First-principles data

Q: What does transition-state theory on optB88-vdW//r²SCAN+rVV10 give for the reaction Hf(NMe2)4 → Hf(NMe2)3* + NMe2* (Hf(NMe2)4 = tetrakis(dimethylamido)hafnium) at a full inhibitor layer of butanethiol (bound by BuSH → C4H9S* + ½ H2; 5.9 per nm²) on bare Mo(110) (1.54 nm² cell, gas at 10 Pa) (remark: not checked against measurements; a surface atom is drawn up, over an unknown barrier; from a constrained structure, not a true saddle; with estimated vibrations)?
A: The log10 of the rate constant of the reaction from the adsorbed state in s⁻¹ (250 °C) is -60.4.

Task: estimate the transition-state theory on optB88-vdW//r²SCAN+rVV10 result for the reaction Cl* + SiH2Cl2 → H* + SiHCl3 on Si0.5Ge0.5(100)-(2×1), with one Cl on each dimer atom (1.22 nm² cell, gas at 10 Pa) (remark: not checked against measurements; one random arrangement of the alloy).
Answer: log10 of the rate constant of desorption of the gaseous product in s⁻¹ (250 °C) 12.9

Q: What does transition-state theory on RPBE with r²SCAN+rVV10's prefactor give for a single Cu adatom on Ru(0001) (remark: the same calculation in r2SCAN+rVV10 missed its lab check on barriers)?
A: The rate per path of hopping in the easiest direction (25 °C) is 3.9e+10 s⁻¹ and the rate per path of hopping in the easiest direction (100 °C) is 8.7e+10 s⁻¹.

Task: estimate the rev-vdW-DF2 result for bond scission in MoO(HCl)(NH2)Cl* to give MoO(NH2)Cl* and HCl* on a β-Mo2N(001) slab terminated by Mo and N atoms (remark: this method puts whole depositions too far uphill).
Answer: reaction energy (each species adsorbed separately) -0.27 eV

Task: estimate the r2SCAN result for F segregant at the Σ11 (113)[1-10] STGB in fcc Rh (0.84 nm² per solute atom) (remark: not checked against measurements).
Answer: free-surface segregation energy from a substitutional site in bulk Rh (negative if bound) (solute at its most stable site on either fracture surface) -4.25 eV

Task: estimate the r²SCAN+rVV10 result for the etch step *Mg + *OH + HCl(g) → *Mg-Cl + H2O(g) (HCl turning OH into H2O; once the site has reacted with 1 HCl) on uncovered MgO (100) crystal face (supercell cross-section 1.41 nm²) (remark: charges from the smooth valence density).
Answer: Bader charge of the reacting O atom at the transition state -1.46 e, Bader charge of the reacting Cl atom at the transition state -0.68 e and Bader charge of the reacting H atom at the transition state 0.51 e

Task: estimate the optB88-vdW//rev-vdW-DF2 result for the reaction NbBr5(g) + 2 SiHCl3(g) + 9/2 H2(g) → NbSi2(s) + 5 HBr(g) + 6 HCl(g) (remark: this method missed its lab check, putting depositions too far uphill).
Answer: electronic reaction energy 7.38 eV, reaction free energy with each gas at 1 bar (200 °C) 4.90 eV, reaction free energy with each gas at 1 bar (300 °C) 4.41 eV and reaction free energy with each gas at 1 bar (400 °C) 3.92 eV

In experiments on Na (P63/mmc), a = 3.767, c = 6.154 Å (α).
Q: What does RPBE give for hexagonal close-packed Na?
A: The lattice constant a is 3.827 Å and the lattice constant c is 6.246 Å.

Q: What does PBE0-D3(BJ) give for the gas-phase reaction Si(OMe)3(OEt) → Si(OH)(OMe)3 + C2H4 (remark: not checked against measurements)?
A: The activation enthalpy at 298 K (one step) is 256.8 kJ/mol and the activation entropy at 298 K and 1 bar (one step) is 0 J/(mol K).

Q: What does HSE06 give for an O vacancy in amorphous In-Zn oxide (In:Zn = 1:5) (150-atom sample no. 4) (remark: a learned potential made the glass; not checked against measurements; the highest saddle's energy is only estimated)?
A: The long-range migration barrier from the deepest site (charge +2) is 1.21 eV.

Q: What does ωB97M-V/C-PCM//B3LYP-D4 give for the reaction of the F⁻ anion with Ge(SiH3)3–SiH3 (model compound for SiGe) that cleaves the Ge–Si linkage in water (3 additional explicit water molecules, 1 M etchant, direct pathway without adduct formation) (remark: this method missed its lab check)?
A: The Gibbs energy of the reactant complex relative to the separated reactants (25 °C) is 42.6 kJ/mol, the Gibbs energy of the first transition state relative to the separated reactants (Ge-F forms and Ge-Si breaks, 25 °C) is 177.7 kJ/mol, the Gibbs energy of the intermediate relative to the separated reactants (with the bond broken and a new group on the center, 25 °C) is 173.0 kJ/mol, the Gibbs energy of the second transition state relative to the separated reactants (Ge-O forms and H transfer, 25 °C) is 180.9 kJ/mol and the Gibbs energy of the product complex relative to the separated reactants (25 °C) is 67.5 kJ/mol.

Task: estimate the HSE06 result for Hf0.5Zr0.5O2 (polar orthorhombic Pca2₁) doped with Al on 6.25% of the cation sublattice and charge-balanced by vacancies on 1.56% of O sites (relaxed lattice parameters and positions (zero stress), one Hf15Zr15Al2O63 SQS, no configurational averaging) (remark: not checked against measurements).
Answer: Hill bulk modulus 194 GPa and Hill shear modulus 90 GPa